First-principles data

When ScAsS₂ [C2/c] is calculated with HSE06, the calculated energy band gap is 0.0 eV.

When CI4 [C2/c] (at 8 GPa) is calculated with vdW-DF3-opt1, the calculated energy band gap is 0.2 eV.

When AlMg₃Pd₄ [Im3̄m] is calculated with mBEEF, the calculated energy band gap is 0.0 eV.

When He [Fm-3m] is calculated with LDA+SOC, the calculated energy band gap is 17.1 eV.

When NbCaBa₂Se₆ [C2/m] is calculated with r²SCAN, the calculated energy band gap is 0.0 eV.

We ran HSE06 on InCs₂H₅ [P4/mmm] and found that its calculated energy band gap is 2.5 eV.

When K₂Mg₂SbBi [P4mm] is calculated with HSE06, the calculated energy band gap is 1.4 eV.

When Y₆CP₂S₃ [C2/m] is calculated with SG4, the calculated energy band gap is 0.0 eV.

When Y₂SiCrO₈ [I4̄] is calculated with optB86b-vdW+U, the calculated energy band gap is 1.1 eV.

We ran r²SCAN on AgHg2AlSe2S2 [P1] and found that its calculated energy band gap is 0.7 eV.

When CoLaC₂ [P4/nmm] is calculated with LDA, the calculated energy band gap is 0.0 eV.

We ran mBJ on InSc₄YN₆ [P2/m] and found that its calculated energy band gap is 1.5 eV.

We ran HSE06+D3(BJ) on BaCsH₃ [Pm3̄m] and found that its calculated energy band gap is 3.1 eV.

We ran LAK on In4Al2N3As3 [P3m1] and found that its calculated energy band gap is 0.0 eV.

When MoTa₄Se₁₀ [Cm] is calculated with BEEF-vdW, the calculated energy band gap is 0.0 eV.

We ran r²SCAN on AuBGeS₄ [I4̄] and found that its calculated energy band gap is 1.5 eV.

We ran PBEsol on Co₃PtZr₂Si₄ [P4̄m2] and found that its calculated energy band gap is 0.0 eV.

When In3GaAl2As6 [C222] is calculated with MS0, the calculated energy band gap is 0.8 eV.

We ran LDA on Sc2GaAlN4 [P4mm] and found that its calculated energy band gap is 0.2 eV.

We ran HISS on TaNi2Zn3 [P4/mmm] and found that its calculated energy band gap is 0.0 eV.

When beta-acetonitrile (C2H3N) [Cmc21] (+4.5% uniaxial strain along [010], other dimensions held) is calculated with r2SCAN+D3(BJ), the calculated energy band gap is 6.8 eV.

When Hf5Mn4Cu [P4/mmm] (-2.4% uniaxial strain along [110]) is calculated with HSEsol, the calculated energy band gap is 0.0 eV.

When VSrF₆ [R3̄m] (FM ordering) is calculated with HSE06, the calculated energy band gap is 3.2 eV.

When Au7Cu2In2 [C2/m] is calculated with LDA, the calculated energy band gap is 0.0 eV.